Calculated properties

[ωB97M-V/C-PCM//B3LYP-D4] aqueous-phase hydrolysis of the Ge-O linkage by H₃O⁺ in the Ge(OH)-OGeOH cluster representing GeO, extra explicit waters: 3, etchant: 1 M, mechanism: associative (remark: this method missed its lab check): relative free energy of the product complex (PC) at 25 °C, with the sum of the isolated reactants set to zero = -4.2 kJ mol⁻¹
[LC-ωPBE-D3(BJ)/SMD//B3LYP-D4] aqueous cleavage of the Sn-O bond of Sn(OH)3-OZn(OH)(H2O)2 (a cluster model of an oxide of In, Ga, Zn or Sn, such as IGZO or ITO) by water, hydrolysis pathway, in pure water, 3 extra water molecules treated explicitly (remark: this method missed its lab check; includes the metal's uptake of water; the metal may hold too few waters; forms with a further bridge, which can be much lower, were left out): relative free energy of the product complex (PC) at 25 °C, with the sum of the isolated reactants set to zero = -74.6 kJ mol⁻¹
[r2SCAN-D4/SMD//B3LYP-D4] HF attack on a SiF₃-OSiF₃ cluster representing SiO₂ with Si–O bond rupture in aqueous medium, extra explicit waters: 3, etchant: 1 M, mechanism: associative (remark: this method missed its lab check): relative free energy of the product complex (PC) at 25 °C, with the sum of the isolated reactants set to zero = -11.3 kJ mol⁻¹
[PBE0-D3(BJ)/SMD//B3LYP-D4] wet-etch step in which aqueous HF₂⁻ breaks the Hf-O bond of the HfO₂ cluster model Hf(OH)F₂-OHf(OH)₃, 3 additional explicit waters, etchant concentration 1 mol/L, via initial coordination of the entering group to the metal (remark: this method missed its lab check; includes the metal's uptake of water; the metal may hold too few waters; forms with a further bridge, which can be much lower, were left out): relative free energy of the product complex (PC) at 25 °C, with the sum of the isolated reactants set to zero = -151.7 kJ mol⁻¹
[LC-ωPBE-D3(BJ)/SMD//B3LYP-D4] aqueous cleavage of the Ge-Ge bond of Ge(OH)₃-GeH₃ (a cluster model of germanium) by F⁻ with NH₄⁺, 3 more waters included explicitly, 1 mol dm⁻³ etchant with its components already associated, proceeds associatively (remark: this method missed its lab check): relative free energy of the product complex (PC) at 25 °C, with the sum of the isolated reactants set to zero = 47.3 kJ mol⁻¹
[PBE0-D3(BJ)/SMD//B3LYP-D4] aqueous-phase hydrolysis of the Al-N linkage by H₃O⁺ in the Al(OH)₂(H₂O)-NHAl(OH)₂(H₂O) cluster representing AlN, explicit solvation by 3 extra waters, 1 molar etchant, hydrolytic mechanism (remark: this method missed its lab check; includes the metal's uptake of water; the metal may hold too few waters; forms with a further bridge, which can be much lower, were left out): relative free energy of the product complex (PC) at 25 °C, with the sum of the isolated reactants set to zero = -83.4 kJ mol⁻¹
[PBE0-D3(BJ)/SMD//B3LYP-D4] breaking of the Si-N bond by H₂PO₄⁻(aq) in SiN_x modeled as the cluster Si(NH₂)(OH)₂-NH₂, extra explicit waters: 3, etchant: 1 M, mechanism: associative (remark: this method missed its lab check): relative free energy of the product complex (PC) at 25 °C, with the sum of the isolated reactants set to zero = -71.2 kJ mol⁻¹
[ωB97M-V/SMD//B3LYP-D4] the aqueous cleavage of the Si-Ge bond of SiH2(GeH3)-GeH3 (a cluster model of SiGe) by HF2⁻, 4 further explicit waters, etchant at 1 mol/L, associative path (remark: this method missed its lab check): relative free energy of the product complex (PC) at 25 °C, with the sum of the isolated reactants set to zero = -52.6 kJ mol⁻¹
[LC-ωPBE-D3(BJ)/SMD//B3LYP-D4] HCl-mediated splitting of the Hf–O bond in the Hf(OSiH₃)₂(OH)-OSiH₃ cluster model of hafnium silicate in aqueous media, 1 M pre-complexed etchant, +3 explicit H2O, new metal-ligand bond forms first (remark: this method missed its lab check; includes the metal's uptake of water; the metal may hold too few waters; forms with a further bridge, which can be much lower, were left out): relative free energy of the product complex (PC) at 25 °C, with the sum of the isolated reactants set to zero = -54.3 kJ mol⁻¹
[ωB97M-V/SMD//B3LYP-D4] aqueous-phase reaction of H₃PO₄, aided by H₃O⁺, with the silicon nitride model compound Si(NHSiH₃)₃-NH₂ to break the Si–N bond, 3 more waters included explicitly, 1 mol dm⁻³ etchant with its components already associated, proceeds associatively (remark: this method missed its lab check): relative free energy of the product complex (PC) at 25 °C, with the sum of the isolated reactants set to zero = -85.9 kJ mol⁻¹
[LC-ωPBE-D3(BJ)/SMD//B3LYP-D4] the aqueous cleavage of the Si-Si bond of SiH(OH)-Si on an edge of a ten-atom cage cut from silicon and capped with H, as on a (100) face (a cluster model of silicon) by NH2O⁻, 3 further explicit waters, etchant at 1 mol/L, associative path (remark: this method missed its lab check): relative free energy of the product complex (PC) at 25 °C, with the sum of the isolated reactants set to zero = -69.7 kJ mol⁻¹
[r2SCAN-D4/SMD//B3LYP-D4] wet-etch step in which aqueous OH⁻ breaks the Si-Ge bond of the SiGe cluster model Si(GeH₃)(OH)F-GeH₃, extra explicit waters: 3, etchant: 1 M, mechanism: associative (remark: this method missed its lab check): relative free energy of the product complex (PC) at 25 °C, with the sum of the isolated reactants set to zero = -120.7 kJ mol⁻¹
[LC-ωPBE-D3(BJ)/SMD//B3LYP-D4] attack of HF in water that splits the In–N bond of [In(OH)₃–NH₂]⁻ (an anionic cluster modeling InN in an alkaline environment), 3 additional explicit waters, etchant concentration 1 mol/L, via initial coordination of the entering group to the metal (remark: this method missed its lab check; includes the metal's uptake of water; the metal may hold too few waters): relative free energy of the product complex (PC) at 25 °C, with the sum of the isolated reactants set to zero = -73.9 kJ mol⁻¹
[r2SCAN-D4/SMD//B3LYP-D4] aqueous-phase hydrolysis of the Si-O linkage by H₃O⁺ in the SiF₃-OSiH₃ cluster representing SiO₂, extra explicit waters: 6, etchant: 1 M, mechanism: associative (remark: this method missed its lab check; probably too high, as the hydronium must stay beside the bond): relative free energy of the product complex (PC) at 25 °C, with the sum of the isolated reactants set to zero = 27.7 kJ mol⁻¹
[ωB97M-V/SMD//B3LYP-D4] aqueous cleavage of the Si-P bond in SiF₃-PH₂ (cluster model of phosphorus-doped silicon) by HF₂⁻, extra explicit waters: 3, etchant: 1 M, mechanism: associative (remark: this method missed its lab check): relative free energy of the product complex (PC) at 25 °C, with the sum of the isolated reactants set to zero = -128.3 kJ mol⁻¹
[DLPNO-CCSD(T)/CBS//B3LYP-D4 plus ωB97M-V/SMD solvation] the aqueous cleavage of the Si-Si bond of SiHF2-SiH3 (a cluster model of silicon) by water (helped by NH3), 3 further explicit waters, etchant at 1 mol/L, associative path (remark: this method missed its lab check): relative free energy of the product complex (PC) at 25 °C, with the sum of the isolated reactants set to zero = -131.5 kJ mol⁻¹
[PBE0-D3(BJ)/SMD//B3LYP-D4] HF attack on a GeHF₂-SiH₃ cluster representing SiGe with Ge–Si bond rupture in aqueous medium, direct mechanism with no adduct intermediate, 3 additional explicit waters, etchant concentration 1 mol/L (remark: this method missed its lab check): relative free energy of the product complex (PC) at 25 °C, with the sum of the isolated reactants set to zero = 18.3 kJ mol⁻¹